Computed values

r²SCAN + SOC run on BaP2 in P21/c, holes (remark: The undoped crystal's own electrons and holes change the coefficient by 10 μV/K or more up to 10¹⁸ per cm³ at 600 K and up to 10¹⁹ at 900 K, and the second set's often at heavier doping and lower temperature too. Those values hang on the gap, and on giving electrons and holes the same relaxation time. r2SCAN usually makes a gap too narrow. HSE06 gives these bands a gap of 1.12 eV) finished: (PF/τ)_max (300 K, abs(S) ≥ 100 μV/K) = 13 ×10¹⁰ W/(m K² s)
HSE06 + SOC run on lithium hexafluorotitanate (Li2TiF6) in P42/mnm, hole transport finished: peak τ-scaled power factor σS²/τ at 300 K = 6.4 ×10¹⁰ W/(m K² s), peak τ-scaled power factor σS²/τ at 600 K = 15 ×10¹⁰ W/(m K² s), peak τ-scaled power factor σS²/τ at 900 K = 19 ×10¹⁰ W/(m K² s)
r²SCAN + SOC run on O4 Se4 Ti1 Y4 in C2/m, hole transport (remark: The undoped crystal's own electrons and holes change the coefficient by 10 μV/K or more up to 10¹⁸ per cm³ at 600 K and up to 10²⁰ at 900 K, and the second set's often at heavier doping and lower temperature too. Those values, of which some even have their sign reversed, hang on the gap, and on giving electrons and holes the same relaxation time. r2SCAN usually makes a gap too narrow. HSE06 gives these bands a gap of 1.18 eV) finished: peak τ-scaled power factor σS²/τ at 300 K = 19 ×10¹⁰ W/(m K² s), peak τ-scaled power factor σS²/τ at 600 K = 38 ×10¹⁰ W/(m K² s), peak τ-scaled power factor σS²/τ at 900 K = 46 ×10¹⁰ W/(m K² s)
HSE06 + SOC run on Cu1 S3 Tl1 Zr1 in Cmcm, conduction-band electrons finished: peak τ-scaled power factor σS²/τ at 300 K = 20 ×10¹⁰ W/(m K² s), peak τ-scaled power factor σS²/τ at 600 K = 41 ×10¹⁰ W/(m K² s), peak τ-scaled power factor σS²/τ at 900 K = 59 ×10¹⁰ W/(m K² s)
r²SCAN + SOC run on Ag1 Al1 S1 Se1 in Cc, hole transport finished: peak τ-scaled power factor σS²/τ at 300 K = 24 ×10¹⁰ W/(m K² s), peak τ-scaled power factor σS²/τ at 600 K = 33 ×10¹⁰ W/(m K² s), peak τ-scaled power factor σS²/τ at 900 K = 35 ×10¹⁰ W/(m K² s)
r²SCAN + SOC run on B2 Nb3 Ru5 in P4/mbm, hole transport (remark: The undoped crystal's own electrons and holes change the coefficient by 10 μV/K or more up to 10²¹ per cm³ at 300 K, up to 10²¹ at 600 K and up to 10²¹ at 900 K, and the second set's often at heavier doping and lower temperature too. Those values hang on the overlap, and on giving electrons and holes the same relaxation time. r2SCAN can close a real gap) finished: peak τ-scaled power factor σS²/τ at 300 K = 0.75 ×10¹⁰ W/(m K² s), peak τ-scaled power factor σS²/τ at 600 K = 0.96 ×10¹⁰ W/(m K² s), peak τ-scaled power factor σS²/τ at 900 K = 0.58 ×10¹⁰ W/(m K² s)
HSE06 + SOC run on As1 O6 V1 Zn1 in P-31c, hole transport finished: peak τ-scaled power factor σS²/τ at 300 K = 28 ×10¹⁰ W/(m K² s), peak τ-scaled power factor σS²/τ at 600 K = 39 ×10¹⁰ W/(m K² s), peak τ-scaled power factor σS²/τ at 900 K = 43 ×10¹⁰ W/(m K² s)
HSE06 + SOC run on wurtz-stannite Li2CdGeO4, conduction-band electrons finished: peak τ-scaled power factor σS²/τ at 300 K = 2.6 ×10¹⁰ W/(m K² s), peak τ-scaled power factor σS²/τ at 600 K = 7.1 ×10¹⁰ W/(m K² s), peak τ-scaled power factor σS²/τ at 900 K = 13 ×10¹⁰ W/(m K² s)
HSE06 + SOC run on Cu2ZrTeSe2 in C2/m, holes finished: peak τ-scaled power factor σS²/τ at 300 K = 5.6 ×10¹⁰ W/(m K² s), peak τ-scaled power factor σS²/τ at 600 K = 11 ×10¹⁰ W/(m K² s), peak τ-scaled power factor σS²/τ at 900 K = 16 ×10¹⁰ W/(m K² s)
HSE06 + SOC run on Au1 Ga5 Te8 in C2, conduction-band electrons finished: (PF/τ)_max (300 K, abs(S) ≥ 100 μV/K) = 2.9 ×10¹⁰ W/(m K² s)
r²SCAN + SOC run on Au1 P1 S4 in P-1, conduction-band electrons (remark: The undoped crystal's own electrons and holes change the coefficient by 10 μV/K or more up to 10¹⁸ per cm³ at 900 K, and the second set's often at heavier doping and lower temperature too. Those values hang on the gap, and on giving electrons and holes the same relaxation time. r2SCAN usually makes a gap too narrow. HSE06 gives these bands a gap of 1.90 eV) finished: peak τ-scaled power factor σS²/τ at 300 K = 7.7 ×10¹⁰ W/(m K² s), peak τ-scaled power factor σS²/τ at 600 K = 19 ×10¹⁰ W/(m K² s), peak τ-scaled power factor σS²/τ at 900 K = 25 ×10¹⁰ W/(m K² s)
HSE06 + SOC run on AlZrSbO6 in P42nm, holes finished: peak τ-scaled power factor σS²/τ at 300 K = 5.3 ×10¹⁰ W/(m K² s), peak τ-scaled power factor σS²/τ at 600 K = 14 ×10¹⁰ W/(m K² s), peak τ-scaled power factor σS²/τ at 900 K = 23 ×10¹⁰ W/(m K² s)
r²SCAN + SOC run on ordered BaTe0.5Se2.5 in Cm, conduction-band electrons (remark: The undoped crystal's own electrons and holes change the coefficient by 10 μV/K or more up to 10¹⁸ per cm³ at 600 K and up to 10¹⁹ at 900 K, and the second set's often at heavier doping and lower temperature too. Those values hang on the gap, and on giving electrons and holes the same relaxation time. r2SCAN usually makes a gap too narrow. HSE06 gives these bands a gap of 0.99 eV) finished: (PF/τ)_max (300 K, abs(S) ≥ 100 μV/K) = 6.3 ×10¹⁰ W/(m K² s), (PF/τ)_max (600 K, abs(S) ≥ 100 μV/K) = 66 ×10¹⁰ W/(m K² s)
r²SCAN + SOC run on Cu2Al2TeSe3 in C2, holes finished: peak τ-scaled power factor σS²/τ at 300 K = 13 ×10¹⁰ W/(m K² s), peak τ-scaled power factor σS²/τ at 600 K = 38 ×10¹⁰ W/(m K² s), peak τ-scaled power factor σS²/τ at 900 K = 54 ×10¹⁰ W/(m K² s)
HSE06 + SOC run on Al1 C1 O1 Sc1 in P63mc, conduction-band electrons finished: peak τ-scaled power factor σS²/τ at 300 K = 21 ×10¹⁰ W/(m K² s), peak τ-scaled power factor σS²/τ at 600 K = 64 ×10¹⁰ W/(m K² s), peak τ-scaled power factor σS²/τ at 900 K = 100 ×10¹⁰ W/(m K² s)
HSE06 + SOC run on H-lanthanum borate in P21/m, conduction-band electrons finished: peak τ-scaled power factor σS²/τ at 300 K = 13 ×10¹⁰ W/(m K² s), peak τ-scaled power factor σS²/τ at 600 K = 26 ×10¹⁰ W/(m K² s), peak τ-scaled power factor σS²/τ at 900 K = 37 ×10¹⁰ W/(m K² s)
r²SCAN + SOC run on thortveitite-type magnesium pyroarsenate, conduction-band electrons finished: peak τ-scaled power factor σS²/τ at 300 K = 2.7 ×10¹⁰ W/(m K² s), peak τ-scaled power factor σS²/τ at 600 K = 7.4 ×10¹⁰ W/(m K² s), peak τ-scaled power factor σS²/τ at 900 K = 13 ×10¹⁰ W/(m K² s)
r²SCAN + SOC run on Ca1 H4 Rb2 in I4/mmm, hole transport finished: peak τ-scaled power factor σS²/τ at 300 K = 21 ×10¹⁰ W/(m K² s), peak τ-scaled power factor σS²/τ at 600 K = 30 ×10¹⁰ W/(m K² s), peak τ-scaled power factor σS²/τ at 900 K = 33 ×10¹⁰ W/(m K² s)
HSE06 + SOC run on BaSrTe2 in R-3m, holes finished: peak τ-scaled power factor σS²/τ at 300 K = 5.7 ×10¹⁰ W/(m K² s), peak τ-scaled power factor σS²/τ at 600 K = 16 ×10¹⁰ W/(m K² s), peak τ-scaled power factor σS²/τ at 900 K = 29 ×10¹⁰ W/(m K² s)
r²SCAN + SOC run on Ge1 Hf3 O8 in I-42m, hole transport finished: peak τ-scaled power factor σS²/τ at 300 K = 20 ×10¹⁰ W/(m K² s), peak τ-scaled power factor σS²/τ at 600 K = 39 ×10¹⁰ W/(m K² s), peak τ-scaled power factor σS²/τ at 900 K = 44 ×10¹⁰ W/(m K² s)
HSE06 + SOC run on Se2 Te1 in P21, conduction-band electrons finished: peak τ-scaled power factor σS²/τ at 300 K = 12 ×10¹⁰ W/(m K² s), peak τ-scaled power factor σS²/τ at 600 K = 30 ×10¹⁰ W/(m K² s), peak τ-scaled power factor σS²/τ at 900 K = 44 ×10¹⁰ W/(m K² s)
r²SCAN + SOC run on C11H16N2O6Zn in P1, holes (remark: The holes are so heavy that they may hop rather than move in bands, which the calculation assumes) finished: peak τ-scaled power factor σS²/τ at 300 K = 7.1 ×10¹⁰ W/(m K² s), peak τ-scaled power factor σS²/τ at 600 K = 6.6 ×10¹⁰ W/(m K² s), peak τ-scaled power factor σS²/τ at 900 K = 6.5 ×10¹⁰ W/(m K² s)
HSE06 + SOC run on O2 Sc2 Se1 in P63/mmc, conduction-band electrons finished: peak τ-scaled power factor σS²/τ at 300 K = 7.1 ×10¹⁰ W/(m K² s), peak τ-scaled power factor σS²/τ at 600 K = 20 ×10¹⁰ W/(m K² s), peak τ-scaled power factor σS²/τ at 900 K = 34 ×10¹⁰ W/(m K² s)
r²SCAN + SOC run on F4 Ga1 Sn1 in C2/m, conduction-band electrons finished: peak τ-scaled power factor σS²/τ at 300 K = 10 ×10¹⁰ W/(m K² s), peak τ-scaled power factor σS²/τ at 600 K = 26 ×10¹⁰ W/(m K² s), peak τ-scaled power factor σS²/τ at 900 K = 41 ×10¹⁰ W/(m K² s)